First-principles data

Task: estimate the HSE result for Cᵢ in β-carborundum (3C polytype, charge +1, spin 1/2, about D2 symmetry, nucleus: C with 4 Si at 1.84 to 1.90 Å, 2.79 Å from the atom with the most spin, mean of 4 alike).
Answer: principal ¹³C hyperfine value (smallest in size) 16.9 MHz, principal ¹³C hyperfine value (middle in size) 16.9 MHz, principal ¹³C hyperfine value (largest in size) 27.3 MHz and core-polarization part of the isotropic ¹³C hyperfine coupling -3.13 MHz